Crystal & Space group & Functional & Result \\
\hline
V$_{3}$MoO$_{6}$ & No. 146 & hybrid DFT (HSE06) & computed lowest direct bandgap 1.81 eV; computed band gap with SOC 1.53 eV \\
Zr3N2 & R-3c & DFT (r2SCAN) & density 6.93 g/cm^3; cohesive energy of the solid 6.91 eV/atom; D(E$_{F}$) 0.38 per eV per atom \\